Crystal; Case; Functional; Remark; Result
Q³ α-cristobalite SiO2(101) surface (4.9 SiOH nm⁻²); "band of the O-H stretch of weakly hydrogen-bonded OH bonded to Si (the lower in wavenumber of 2 such; 2 modes per cell) at the reacting site before the step O-H* + SiPh(OMe)3 → O-SiPh(OMe)2* + MeOH, A_cell = 1.6 nm²"; r2SCAN+rVV10; -; "average length of the bonds undergoing the stretching vibration 0.968 Å; bond-projected interatomic force constant in Cartesian coordinates 47.1 eV/Å²; hydrogen-bonding distance r(H···O) 2.30 Å"
amorphous mixed oxide of indium, gallium and zinc in the atomic proportions 1:1:2; "In atom (neighbours O at 2.07, 2.08, 2.11, 2.22, 2.32 and 2.39 Å; nearest metal Ga at 2.98 Å), quenched, defect-free, sample ID 7"; r2SCAN ΔSCF; "not checked against measurements; a learned potential made the glass"; In 3d chemical shift in binding energy, referenced to the average of all In sites in the defect-free film -0.29 eV
low-density amorphous InGaZnO4 (5.24 g/cm³); "O atom (neighbours Ga at 1.90 Å (which has 4 O), Ga at 1.93 Å (5 O), In at 2.06 Å (4 O); 2.32 Å from the defect) at an O vacancy (charge +2; the missing O was bonded to 1 In, 1 Ga and 1 Zn; nearest metals Ga at 2.1 Å, In at 2.4 Å, Zn at 2.4 Å, Zn at 2.8 Å and In at 3.2 Å), broadening = 1 eV, energy calibrated to expt. ZnO peak"; r2SCAN with a full core hole; "such values missed their lab check; a learned potential made the glass"; "rising-edge energy at 0.25 Mb in the O K-edge absorption spectrum 531.97 eV; O K-edge XAS intensity-weighted average energy (IWAE, 528–548 eV) 538.42 eV; energy of the sole O K-edge XANES peak 535.6 eV"
bare Cu(111); "C atom (in C6H5CoO; bonded to O and Co, and to Cu of the surface) of the adsorbed product of the step CoCp(CO)2 → Co(C5H5)(CO)* + CO*, coverage 1.14 per nm²"; RPBE ΔSCF on r2SCAN+rVV10 geometries; "its lab check passed, but had no case like this; not fully relaxed in its magnetic state; the product may have lower forms"; binding energy of the C 1s photoemission line (zero at the Fermi level, calibrated using one measured line) 285.61 eV
amorphous Ga-Zn oxide (Ga:Zn = 2:1); "O atom (bonded to 2 Ga and 2 Zn; 3.64 Å from the defect) at interstitial H (charge -1; as H on metal; nearest metals Ga at 1.6 Å, Zn at 2.1 Å, Zn at 2.8 Å, Ga at 2.9 Å and Zn at 3.5 Å)"; LAK on r2SCAN geometries; "such values missed their lab check; a learned potential made the glass; usually not the lowest form at this charge; includes a lasting rearrangement of the glass"; nuclear quadrupole coupling constant C_Q of ¹⁷O 2.97 MHz
amorphous In-Zn oxide (In:Zn = 1:3); "O atom (neighbours Zn at 1.97 Å (which has 4 O), Zn at 2.00 Å (4 O), Zn at 2.03 Å (4 O), Zn at 2.15 Å (4 O); 2.53 Å from the defect) at an O vacancy (charge +2; the missing O was bonded to 4 Zn; nearest metals Zn at 2.2 Å, Zn at 2.4 Å, Zn at 2.5 Å, Zn at 2.8 Å and Zn at 3.5 Å), 1 eV broadening, energy scale calibrated to ZnO's measured peak"; r2SCAN with a full core hole; "such values missed their lab check; a learned potential made the glass"; "rising-edge energy at 0.25 Mb in the O K-edge absorption spectrum 531.59 eV; O K-edge XAS intensity-weighted average energy (IWAE, 528–548 eV) 538.37 eV; E_peak (O K-edge XAS, peak 1 of 2) 534.9 eV; E_peak (O K-edge XAS, 2nd of 2 peaks) 543.2 eV"
C2 adsorbed on Ru/Si-terminated CsCl-type RuSi(110) precovered with 14.4 Si per nm²; 0.97 nm² cell; optB88-vdW//rev-vdW-DF2; the same calculation in rev-vdW-DF2 missed its lab check on clean surfaces; "E_f (vs. CH4(g), H2(g)) 3.91 eV; ΔΔE_ads vs. clean surface (positive = weaker binding) -0.32 eV"
perovskite-phase NaTaO3; monodomain epitaxial (111) film, misfit strain -2%, P21/c symmetry, a ≤ b ≤ c in pseudocubic notation, at 0 K and constant strain; LDA; "the same calculation in r2SCAN+rVV10 missed its lab check; the soft mode is very sensitive to the pseudopotentials"; "cross-plane relative permittivity ε_r from the D–E chord between ±1 MV/cm 101; induced polarization along the film normal at E = 1 MV/cm 8.82 μC/cm²; out-of-plane W_st at 1 MV/cm 4.29 J/cm³"